Relaxed structures from a DFT study of In on Ga's site at the perfect basal screw dislocation in GaN (P63mc)

They can include metastable forms and reference structures, such as a clean host or a free molecule. Learned potentials proposed many of the starting structures, and made any amorphous part.

The defect in the dipole's cell (Ga287InN288), relaxed in r2SCAN:
576
Lattice="16.6421 -15.5336 1.5917 16.5744 15.5336 -1.592 0 0 12.7345" pbc="T T T"
N 23.268 7.445 -0.683
Ga 10.365 8.081 -0.627
N 12.206 7.449 -0.475
Ga 21.43 8.092 -0.514
N 21.435 10.045 -0.494
Ga 12.212 10.659 -0.486
N 21.426 4.878 -0.406
Ga 12.219 5.499 -0.417
N 17.737 7.458 -0.406
Ga 15.897 8.09 -0.398
N 15.901 10.039 -0.401
Ga 17.739 10.679 -0.396
N 15.903 4.865 -0.313
Ga 17.738 5.509 -0.323
N 17.737 12.629 -0.322
Ga 15.899 13.263 -0.297
N 12.203 2.263 -0.183
Ga 21.391 2.928 -0.247
N 17.719 2.275 -0.134
Ga 15.888 2.915 -0.144
N 15.926 -0.317 0.138
Ga 17.754 0.328 0.114
N 21.44 -0.321 0.203
Ga 12.24 0.318 0.182
N 3.865 2.275 0.207
Ga 29.786 2.908 0.2
N 17.767 -2.903 0.324
Ga 15.929 -2.266 0.3
Ga 23.245 0.352 0.271
N 12.246 -2.916 0.39
Ga 21.46 -2.272 0.419
N 10.429 -0.323 0.379
Ga 10.413 -2.267 0.534
N 25.922 2.173 0.497
N 23.296 -2.898 0.629
Ga 7.611 2.903 0.56
N 7.613 4.853 0.61
N 10.404 -5.494 0.656
Ga 23.308 -4.852 0.655
Ga 26.038 5.526 0.661
N 27.012 -5.501 0.939
Ga 6.698 -4.842 0.941
Ga 24.194 8.097 0.89
N 6.69 -2.889 0.966
N 24.213 4.856 0.991
Ga 9.443 5.489 0.964
N 9.431 7.441 0.951
Ga 27.027 -2.288 1.064
Ga 24.181 2.898 1.066
N 20.5 7.462 1.093
Ga 13.135 8.083 1.125
N 13.139 10.03 1.112
Ga 20.504 10.68 1.115
N 28.858 -2.931 1.206
Ga 4.854 -2.269 1.176
N 27.047 -0.349 1.221
N 9.393 2.248 1.243
N 13.146 4.859 1.199
Ga 20.499 5.513 1.19
N 14.975 7.452 1.194
Ga 18.661 8.095 1.178
N 18.664 10.045 1.187
Ga 14.976 10.673 1.192
Ga 6.646 0.351 1.318
N 18.662 4.872 1.275
Ga 14.981 5.502 1.265
N 14.976 12.622 1.279
Ga 18.66 13.267 1.278
N 4.839 -0.318 1.391
Ga 28.852 0.311 1.41
N 20.465 2.275 1.389
Ga 13.134 2.912 1.399
Ga 18.642 2.922 1.435
N 32.543 -0.322 1.458
Ga 1.153 0.327 1.482
N 14.966 2.271 1.462
N 15.035 -13.268 1.732
N 18.683 -0.316 1.731
Ga 14.998 0.323 1.712
Ga 20.507 0.339 1.747
Ga 18.685 -12.612 1.751
N 13.175 -0.322 1.789
N 28.809 2.264 1.765
Ga 4.797 2.926 1.839
N 18.7 -10.662 1.911
Ga 15.023 -10.029 1.922
N 15.009 -2.906 1.907
Ga 18.691 -2.266 1.908
N 13.187 -10.675 1.987
Ga 20.536 -10.021 1.998
N 15.012 -8.079 1.994
Ga 18.696 -7.438 2.008
N 18.698 -5.488 1.999
Ga 15.011 -4.855 1.994
N 20.528 -2.903 2.011
Ga 13.17 -2.27 1.955
N 24.291 -0.316 2.018
Ga 9.445 0.32 1.962
N 6.592 2.243 2.024
Ga 26.975 2.907 1.986
N 20.535 -8.073 2.094
Ga 13.173 -7.436 2.066
N 13.173 -5.49 2.079
Ga 20.538 -4.855 2.071
N 9.463 -2.903 2.167
Ga 24.247 -2.259 2.23
N 26.993 4.855 2.193
Ga 6.664 5.489 2.192
N 9.457 -8.062 2.25
Ga 24.236 -7.451 2.301
N 24.241 -5.497 2.268
Ga 9.471 -4.854 2.261
N 7.63 -5.484 2.511
Ga 26.079 -4.862 2.519
Ga 7.64 -2.254 2.548
N 23.265 7.448 2.503
N 26.069 -2.914 2.611
N 10.388 4.85 2.597
Ga 23.267 5.494 2.593
Ga 10.366 8.081 2.557
N 12.206 7.448 2.71
Ga 21.429 8.094 2.671
N 21.435 10.046 2.691
Ga 12.21 10.666 2.696
N 3.923 -2.901 2.767
Ga 29.781 -2.275 2.822
N 7.688 -0.311 2.759
Ga 26.05 0.323 2.805
N 23.187 2.243 2.771
Ga 10.377 2.907 2.833
N 21.426 4.878 2.781
Ga 12.219 5.498 2.767
N 17.737 7.458 2.777
Ga 15.898 8.091 2.785
N 15.901 10.04 2.782
Ga 17.739 10.68 2.788
Ga 21.394 2.927 2.945
N 15.904 4.865 2.871
Ga 17.739 5.508 2.861
N 17.736 12.63 2.862
Ga 15.897 13.265 2.886
N 2.081 -0.317 3.048
N 29.787 -0.324 2.987
Ga 3.904 0.339 3.032
N 12.203 2.263 3
N 17.721 2.275 3.049
Ga 15.89 2.915 3.039
Ga 31.612 0.32 3.064
N 17.771 -13.261 3.324
Ga 15.943 -12.619 3.336
N 15.926 -0.317 3.321
Ga 17.755 0.329 3.297
N 21.443 -0.321 3.387
Ga 12.24 0.318 3.365
N 3.866 2.275 3.392
Ga 29.748 2.912 3.372
N 15.944 -10.668 3.5
Ga 17.778 -10.024 3.51
N 17.767 -2.903 3.507
Ga 15.929 -2.267 3.483
Ga 23.251 0.347 3.461
N 21.465 -10.657 3.591
Ga 12.253 -10.033 3.603
N 17.774 -8.075 3.593
Ga 15.934 -7.441 3.585
N 15.935 -5.491 3.587
Ga 17.773 -4.853 3.582
N 12.246 -2.914 3.575
Ga 21.461 -2.272 3.602
N 10.429 -0.323 3.562
N 25.995 2.245 3.562
N 12.239 -8.081 3.66
Ga 21.466 -7.443 3.701
N 21.469 -5.49 3.679
Ga 12.245 -4.859 3.675
Ga 10.412 -2.267 3.718
Ga 7.611 2.903 3.744
Ga 10.4 -7.439 3.822
N 10.405 -5.489 3.842
Ga 23.308 -4.85 3.838
N 23.296 -2.896 3.811
N 7.614 4.853 3.794
Ga 26.049 5.494 3.826
N 23.302 -8.092 3.871
N 27.013 -5.502 4.123
Ga 6.699 -4.844 4.126
Ga 9.444 5.489 4.148
N 9.431 7.442 4.135
Ga 24.201 8.088 4.073
N 6.691 -2.89 4.151
Ga 27.021 -2.27 4.241
Ga 24.214 2.902 4.234
N 24.219 4.854 4.173
N 20.499 7.462 4.277
Ga 13.134 8.085 4.308
N 13.138 10.033 4.293
Ga 20.504 10.68 4.299
N 28.854 -2.92 4.386
Ga 4.855 -2.27 4.36
N 27.039 -0.327 4.389
N 9.393 2.248 4.427
N 13.146 4.859 4.382
Ga 14.98 5.503 4.448
Ga 20.499 5.513 4.374
N 14.974 7.452 4.377
Ga 18.66 8.095 4.362
N 18.664 10.045 4.371
Ga 14.975 10.674 4.375
Ga 6.647 0.351 4.502
N 18.662 4.872 4.459
N 14.975 12.623 4.461
Ga 18.66 13.267 4.461
N 4.84 -0.319 4.575
N 32.539 -0.319 4.639
Ga 28.849 0.316 4.592
N 14.965 2.271 4.644
N 20.463 2.274 4.574
Ga 13.133 2.912 4.582
Ga 18.641 2.922 4.619
Ga 1.151 0.328 4.664
N 15.006 -13.264 4.904
Ga 18.687 -12.612 4.937
N 18.683 -0.316 4.914
Ga 14.998 0.323 4.895
Ga 20.507 0.338 4.93
N 13.175 -0.322 4.972
N 28.817 2.263 4.953
Ga 4.799 2.927 5.022
N 18.701 -10.661 5.095
Ga 15.017 -10.03 5.104
N 15.008 -2.908 5.09
Ga 13.17 -2.27 5.139
Ga 18.691 -2.266 5.091
Ga 9.446 0.32 5.145
Ga 26.99 2.91 5.128
N 13.182 -10.674 5.17
Ga 20.537 -10.021 5.182
N 15.01 -8.08 5.176
Ga 13.169 -7.446 5.245
Ga 18.696 -7.438 5.192
N 18.698 -5.488 5.182
Ga 15.009 -4.858 5.177
N 20.528 -2.903 5.193
N 24.292 -0.315 5.199
N 6.593 2.243 5.208
N 20.535 -8.073 5.278
N 13.172 -5.497 5.26
Ga 20.538 -4.855 5.255
N 9.463 -8.087 5.424
Ga 9.471 -4.852 5.446
N 9.463 -2.903 5.352
Ga 24.247 -2.259 5.412
N 26.999 4.854 5.373
Ga 6.665 5.489 5.375
Ga 24.236 -7.45 5.484
N 24.243 -5.496 5.45
N 7.634 -5.49 5.695
Ga 26.08 -4.859 5.7
Ga 7.64 -2.254 5.732
N 23.268 7.444 5.686
Ga 10.365 8.082 5.74
N 26.07 -2.909 5.791
N 10.388 4.851 5.78
Ga 23.271 5.488 5.775
N 7.688 -0.311 5.943
N 23.195 2.24 5.946
N 12.206 7.45 5.893
Ga 21.431 8.092 5.854
N 21.436 10.045 5.874
Ga 12.21 10.666 5.878
N 3.923 -2.901 5.951
Ga 29.779 -2.273 6.003
Ga 26.054 0.32 5.983
Ga 10.378 2.907 6.017
N 21.428 4.876 5.964
Ga 12.219 5.5 5.95
Ga 17.737 5.509 6.044
N 17.736 7.458 5.96
Ga 15.897 8.091 5.968
N 15.9 10.04 5.965
Ga 17.739 10.68 5.971
N 17.737 12.63 6.045
Ga 21.399 2.924 6.126
N 15.902 4.865 6.054
Ga 15.898 13.264 6.068
N 2.081 -0.316 6.229
N 29.785 -0.324 6.168
Ga 3.905 0.339 6.214
Ga 31.61 0.321 6.247
N 12.203 2.263 6.184
N 17.716 2.274 6.23
Ga 15.887 2.916 6.221
N 17.762 -13.259 6.503
Ga 15.93 -12.618 6.511
N 15.925 -0.318 6.504
Ga 12.24 0.318 6.549
Ga 17.753 0.328 6.479
N 21.442 -0.322 6.57
Ga 23.25 0.344 6.642
N 3.866 2.275 6.573
Ga 29.751 2.912 6.554
N 15.94 -10.669 6.682
Ga 17.776 -10.025 6.692
N 17.767 -2.903 6.691
Ga 15.929 -2.268 6.666
N 10.43 -0.323 6.746
N 26 2.245 6.692
N 21.466 -10.657 6.775
Ga 12.255 -10.032 6.788
N 12.241 -8.082 6.845
N 17.772 -8.075 6.776
Ga 15.932 -7.442 6.768
N 15.934 -5.492 6.771
Ga 17.772 -4.854 6.765
N 12.245 -2.917 6.758
Ga 21.46 -2.273 6.784
Ga 21.466 -7.443 6.884
N 21.469 -5.492 6.863
Ga 12.244 -4.864 6.857
Ga 10.413 -2.266 6.901
Ga 7.611 2.903 6.928
Ga 10.399 -7.449 7
N 10.404 -5.497 7.024
Ga 23.308 -4.853 7.019
N 23.295 -2.9 6.99
N 7.614 4.853 6.978
Ga 26.052 5.491 7.005
N 23.303 -8.091 7.055
N 27.012 -5.5 7.306
Ga 6.7 -4.847 7.308
N 6.691 -2.892 7.334
Ga 9.444 5.49 7.332
N 9.431 7.442 7.318
Ga 24.201 8.087 7.255
Ga 27.02 -2.273 7.422
Ga 24.22 2.895 7.412
N 24.222 4.848 7.357
Ga 4.854 -2.27 7.543
N 20.498 7.462 7.459
Ga 13.134 8.086 7.492
Ga 18.659 8.095 7.545
N 13.138 10.034 7.477
Ga 20.504 10.68 7.481
N 28.854 -2.922 7.567
N 27.036 -0.33 7.57
N 9.393 2.248 7.611
N 13.146 4.859 7.566
N 18.66 4.872 7.641
Ga 14.98 5.503 7.632
Ga 20.497 5.513 7.555
N 14.974 7.453 7.56
N 18.664 10.045 7.554
Ga 14.977 10.672 7.559
N 14.979 12.62 7.644
Ga 18.659 13.267 7.645
Ga 6.646 0.351 7.685
N 20.452 2.272 7.748
N 4.84 -0.319 7.758
N 32.542 -0.32 7.819
Ga 1.154 0.328 7.846
Ga 28.848 0.313 7.775
N 14.965 2.271 7.828
Ga 13.133 2.912 7.766
Ga 18.634 2.922 7.798
N 15.009 -13.264 8.087
Ga 18.687 -12.611 8.115
N 18.68 -0.317 8.097
Ga 14.998 0.322 8.078
Ga 20.504 0.337 8.111
N 28.819 2.261 8.135
N 13.174 -0.322 8.155
Ga 4.797 2.926 8.206
N 18.701 -10.661 8.277
Ga 15.017 -10.029 8.287
N 15.008 -2.908 8.274
Ga 13.17 -2.27 8.322
Ga 18.69 -2.267 8.274
Ga 9.445 0.32 8.329
Ga 26.987 2.903 8.271
N 13.183 -10.674 8.355
Ga 20.537 -10.021 8.365
N 15.01 -8.079 8.36
Ga 13.169 -7.445 8.429
Ga 18.696 -7.438 8.375
N 13.172 -5.497 8.443
N 18.697 -5.489 8.366
Ga 15.01 -4.858 8.361
Ga 20.538 -4.856 8.438
N 20.528 -2.904 8.376
N 24.278 -0.329 8.376
N 6.592 2.243 8.391
N 20.535 -8.073 8.461
N 9.463 -2.903 8.534
N 9.464 -8.09 8.606
N 24.243 -5.494 8.635
Ga 9.471 -4.852 8.627
Ga 24.242 -2.267 8.593
N 26.998 4.848 8.56
Ga 6.664 5.489 8.559
Ga 24.236 -7.449 8.668
N 7.634 -5.492 8.878
Ga 26.08 -4.856 8.885
Ga 7.64 -2.254 8.915
N 23.266 7.443 8.868
Ga 10.365 8.082 8.924
N 26.07 -2.905 8.977
N 10.388 4.85 8.964
Ga 23.266 5.489 8.953
Ga 21.429 8.092 9.036
N 3.923 -2.901 9.134
N 7.688 -0.311 9.126
N 23.153 2.229 9.109
N 21.424 4.877 9.146
Ga 12.219 5.499 9.134
N 12.206 7.449 9.076
N 17.737 7.458 9.144
N 15.901 10.039 9.149
N 21.435 10.045 9.057
Ga 12.21 10.668 9.063
Ga 29.783 -2.281 9.183
Ga 26.037 0.301 9.157
Ga 10.377 2.907 9.2
N 15.902 4.865 9.237
Ga 17.737 5.509 9.228
Ga 15.897 8.09 9.152
Ga 17.739 10.68 9.154
N 17.737 12.63 9.228
N 29.795 -0.335 9.343
Ga 21.373 2.925 9.302
Ga 15.898 13.264 9.253
N 2.08 -0.316 9.414
Ga 3.904 0.339 9.399
Ga 31.618 0.32 9.427
N 12.203 2.263 9.368
N 17.717 2.274 9.415
Ga 15.887 2.915 9.406
N 17.771 -13.26 9.683
Ga 15.944 -12.617 9.686
N 15.925 -0.318 9.688
Ga 12.24 0.318 9.732
Ga 17.753 0.328 9.663
Ga 29.784 2.911 9.722
Ga 15.929 -2.267 9.85
N 21.436 -0.325 9.754
Ga 23.241 0.342 9.815
N 25.906 2.205 9.755
N 3.865 2.275 9.758
N 15.943 -10.667 9.863
Ga 17.777 -10.024 9.875
Ga 17.773 -4.853 9.949
N 12.246 -2.914 9.94
N 17.767 -2.903 9.874
N 10.429 -0.323 9.93
N 21.465 -10.657 9.958
Ga 12.254 -10.032 9.973
N 12.24 -8.08 10.029
N 17.774 -8.074 9.96
Ga 15.934 -7.441 9.951
N 15.934 -5.491 9.954
N 21.468 -5.491 10.047
Ga 12.245 -4.859 10.039
Ga 21.457 -2.275 9.969
Ga 21.465 -7.443 10.068
Ga 10.413 -2.267 10.085
Ga 7.611 2.903 10.111
N 23.303 -8.09 10.238
Ga 10.401 -7.439 10.178
N 10.406 -5.49 10.205
Ga 23.307 -4.853 10.205
N 23.294 -2.899 10.177
N 7.613 4.853 10.161
Ga 26.042 5.528 10.179
Ga 24.195 8.097 10.437
N 27.013 -5.5 10.49
Ga 6.699 -4.844 10.49
N 6.69 -2.89 10.516
N 24.222 4.847 10.535
Ga 9.444 5.489 10.515
N 9.431 7.442 10.501
Ga 27.021 -2.263 10.611
Ga 24.167 2.898 10.561
N 20.499 7.462 10.643
Ga 4.854 -2.27 10.726
N 13.146 4.859 10.749
Ga 20.497 5.514 10.74
N 14.975 7.452 10.744
Ga 13.134 8.085 10.675
Ga 18.66 8.095 10.729
N 13.139 10.033 10.659
N 18.664 10.045 10.738
Ga 14.978 10.671 10.742
Ga 20.504 10.68 10.665
N 28.854 -2.917 10.753
N 27.039 -0.308 10.768
N 9.393 2.248 10.794
N 18.66 4.872 10.825
Ga 14.98 5.502 10.816
N 14.981 12.618 10.829
Ga 18.659 13.267 10.829
N 4.839 -0.319 10.942
Ga 6.646 0.351 10.869
N 20.455 2.273 10.939
Ga 13.133 2.912 10.95
N 32.54 -0.32 11.005
Ga 1.152 0.327 11.031
Ga 28.88 0.285 10.958
N 14.966 2.271 11.013
Ga 18.635 2.922 10.986
N 15.035 -13.265 11.259
Ga 18.686 -12.612 11.3
N 13.175 -0.322 11.34
N 18.68 -0.317 11.281
Ga 14.998 0.322 11.262
Ga 20.503 0.338 11.297
N 28.962 2.21 11.309
Ga 4.797 2.926 11.39
N 13.183 -10.672 11.54
N 18.7 -10.661 11.461
Ga 15.02 -10.028 11.47
Ga 20.536 -10.021 11.549
N 15.012 -8.078 11.543
N 18.697 -5.488 11.55
Ga 15.011 -4.855 11.544
N 15.009 -2.906 11.458
Ga 13.17 -2.27 11.506
Ga 18.69 -2.267 11.459
Ga 9.445 0.32 11.512
In 26.978 2.892 11.494
N 20.535 -8.073 11.645
Ga 13.174 -7.436 11.609
Ga 18.696 -7.438 11.559
N 13.173 -5.49 11.625
Ga 20.538 -4.856 11.623
N 20.527 -2.904 11.562
N 24.287 -0.323 11.571
N 6.592 2.243 11.575
N 9.463 -2.903 11.718
Ga 6.664 5.489 11.742
N 9.458 -8.062 11.781
N 24.242 -5.495 11.819
Ga 9.472 -4.854 11.812
Ga 24.242 -2.266 11.78
N 26.992 4.997 11.759
Ga 24.236 -7.45 11.852
N 7.631 -5.485 12.062
Ga 26.08 -4.859 12.068
Ga 7.64 -2.254 12.098
N 10.388 4.851 12.147
Ga 23.27 5.489 12.142
N 26.071 -2.907 12.159
N 3.923 -2.901 12.318
N 7.688 -0.311 12.309
N 23.186 2.246 12.304
Ga 29.784 -2.286 12.377
Ga 26.033 0.268 12.396
Ga 10.377 2.907 12.384
N 29.796 -0.343 12.549
N 2.08 -0.317 12.598
Ga 3.904 0.34 12.582
Ga 31.616 0.317 12.618
N 17.768 -13.26 12.871
Ga 15.938 -12.621 12.878
N 15.941 -10.67 13.049
N 21.465 -10.657 13.142
Ga 17.777 -10.025 13.059
N 17.773 -8.075 13.144
Ga 15.933 -7.44 13.135
N 15.934 -5.491 13.138
Ga 17.773 -4.853 13.133
Ga 12.271 -9.999 13.16
N 12.251 -8.056 13.211
N 21.469 -5.491 13.231
Ga 12.244 -4.863 13.225
Ga 21.466 -7.443 13.252
N 23.302 -8.091 13.422
Ga 10.399 -7.447 13.369
